Q: What does GFN1-xTB (tight binding) give for Bi4TeSeS in P21/m (remark: doubtful: it relaxed to a cell whose proportions differ from the given one's by over 8%)?
A: The excess enthalpy over a mechanical mixture of R-3m Bi4Se2S and R-3m Bi4Te2S is 3.242 meV atom⁻¹.